Calculations on Cu2STe2 (C2/m, monoclinic) (-1.5% isotropic strain within the (001) plane) with vdW-DF-cx yield a density of states within about 0.2 eV of the Fermi level of 0.517 states/eV per atom, an energy relative to the unstrained cell of 0.748 meV/atom and a mean in-plane stress, positive in tension of -0.273 GPa.

Calculations on Al2Ga2N3P (Cmm2, orthorhombic) with DFT-PBEsol yield a bulk modulus of 151 GPa.